Simulation summary

1. NaCuS in P-6m2: PBEsol K_0 53 GPa